| Crystal | Space group | Theory | Result |
|---|---|---|---|
| tetragonal Li2FeCrO4 | I-4m2 | r2SCAN+U | bulk modulus 149 GPa |
| monoclinic MnRuSi2 | P2_1 | DFT (r2SCAN) | shear modulus G 105 GPa; Young modulus 265 GPa |
| Na3TaS4 | P-421c | r2SCANh | ΔEf -1.35 eV per atom |
| tetragonal Hf3W2Tc4Zn | P4mm | DFT (r2SCAN) | shear modulus G 111 GPa; Young modulus 283 GPa |
| trigonal Cr2Si | P31m | DFT (r2SCAN) | maximum local moment m_max 2.94 μB; μ0M 0.07 T; absolute DOS spin polarization at EF 2 % |
| rhombohedral Ni3CoO4 | R-3m | hybrid DFT (HSE06) | calculated E_gap 4.07 eV |
| Fe9Al13Ge2 | C2/m | DFT (r2SCAN) | shear modulus G 106 GPa; Young modulus 248 GPa |
| rhombohedral MnCo2Al4 | R-3m | DFT (r2SCAN) | bulk modulus 145 GPa |